DFT results

TiNb (Pm-3m) | MS2 | density of states within about 0.2 eV of the Fermi level: 2.005 states/eV per atom | mean Fermi velocity: 3.838 10⁵ m/s
HfTiNS (P-3m1) | DFT (PBEsol) | density of states within about 0.2 eV of the Fermi level: 0.397 states/eV per atom | shear modulus (Hill average): 114.6 GPa | Young's modulus (Hill average): 287.1 GPa | elastic constant C11: 315.0 GPa | elastic constant C12: 109.8 GPa | elastic constant C13: 140.2 GPa
Ti2CAs (P6_3/mmc) | MS-PBEl | density of states within about 0.2 eV of the Fermi level: 0.587 states/eV per atom
HfMoP (P-62m) | BEEF-vdW | density of states within about 0.2 eV of the Fermi level: 0.397 states/eV per atom
La3Bi2Se (Immm), in the unit cell of La3Bi2Te | SG4 | density of states within about 0.2 eV of the Fermi level: 0.390 states/eV per atom
ZrTa2VSi2 (Cm) | HSE06 hybrid DFT | density of states within about 0.2 eV of the Fermi level: 0.546 states/eV per atom
VMo2CrO6 (R3) | DFT-LDA | density of states within about 0.2 eV of the Fermi level: 0.445 states/eV per atom
Ru2CuAl3 (P4/mmm) | DFT (PBEsol) | density of states within about 0.2 eV of the Fermi level: 0.353 states/eV per atom | shear modulus (Hill average): 107.2 GPa | Young's modulus (Hill average): 269.1 GPa | elastic constant C11: 312.4 GPa | elastic constant C12: 121.5 GPa | elastic constant C13: 114.8 GPa
Ta3Co2Cu (P-3m1) | r2SCAN meta-GGA | density of states within about 0.2 eV of the Fermi level: 0.746 states/eV per atom
TiW2 (Fd-3m) | DFT (PBEsol) | density of states within about 0.2 eV of the Fermi level: 0.439 states/eV per atom | Drude plasma energy (mean over directions): 4.647 eV | resistivity times mean free path, ρλ (mean over directions): 15.15 10⁻¹⁶ Ω m² | energy relative to the P-3m1 structure: 127.1 meV/atom
Ti2V (P-3m1) | HSE06 hybrid DFT | density of states within about 0.2 eV of the Fermi level: 1.335 states/eV per atom | mean Fermi velocity: 2.590 10⁵ m/s
Ti2NbV2Fe (C2/m), -4.5% biaxial strain in (100), no Poisson relaxation | HSE06 hybrid DFT (remark: doubtful: the average over energy may be far from the value at the Fermi level itself, and can even change the other way) | density of states within about 0.2 eV of the Fermi level: 0.463 states/eV per atom
Ca2YS3 (P-3m1) | HSE06 hybrid DFT | density of states within about 0.2 eV of the Fermi level: 0.199 states/eV per atom
rhodium monophosphide (RhP) (Cmcm) | mBEEF | density of states within about 0.2 eV of the Fermi level: 0.532 states/eV per atom | mean Fermi velocity: 3.926 10⁵ m/s
YZn2AlSi (Imm2) | r2SCAN meta-GGA | density of states within about 0.2 eV of the Fermi level: 0.314 states/eV per atom | Drude plasma energy (mean over directions): 3.234 eV | resistivity times mean free path, ρλ (mean over directions): 26.55 10⁻¹⁶ Ω m²
Ti4BN3 (Pm-3m) | v2-sregTM | density of states within about 0.2 eV of the Fermi level: 0.357 states/eV per atom
CoPdNi4 (P3m1) | r2SCAN meta-GGA | density of states within about 0.2 eV of the Fermi level: 1.134 states/eV per atom | spin polarisation near the Fermi level: -72.93 % | largest spin moment on one atom: 2.018 μB
ordered Zr2.5Ti0.5Sn (I4/mmm), [001]–[110] shear strain: +1.5% | HSE06 hybrid DFT | density of states within about 0.2 eV of the Fermi level: 0.819 states/eV per atom | energy relative to the unstrained cell: 1.262 meV/atom | shear stress: 1.260 GPa
CaZrCo2 (P4/mmm) | DFT-LDA (remark: doubtful) | density of states within about 0.2 eV of the Fermi level: 0.757 states/eV per atom | mean Fermi velocity: 2.175 10⁵ m/s
ZrNi2Si2 (I4/mmm) | WC | density of states within about 0.2 eV of the Fermi level: 0.588 states/eV per atom
TiRh2Ge2 (I4/mmm), +3% biaxial strain in (001), no Poisson relaxation | DFT (PBEsol) | density of states within about 0.2 eV of the Fermi level: 0.688 states/eV per atom | energy relative to the unstrained cell: 30.28 meV/atom | mean in-plane stress, positive in tension: 9.535 GPa
BaLa3Pd (I4mm) | r2SCAN meta-GGA | density of states within about 0.2 eV of the Fermi level: 1.844 states/eV per atom | Drude plasma energy (mean over directions): 2.525 eV | Drude plasma energy (in the basal plane): 2.610 eV | Drude plasma energy (along c): 2.345 eV | resistivity times mean free path, ρλ (mean over directions): 19.67 10⁻¹⁶ Ω m² | resistivity times mean free path, ρλ (in the basal plane): 18.50 10⁻¹⁶ Ω m²
TiPtAl (P6_3/mmc) | r2SCAN+SOC | density of states within about 0.2 eV of the Fermi level: 0.615 states/eV per atom
dicalcium cuprate (Ca2CuO3) (Immm), -3% strain along [100], no Poisson relaxation | HSE06 hybrid DFT | density of states within about 0.2 eV of the Fermi level: 0.086 states/eV per atom | energy relative to the unstrained cell: 6.988 meV/atom | uniaxial stress, positive in tension: -6.160 GPa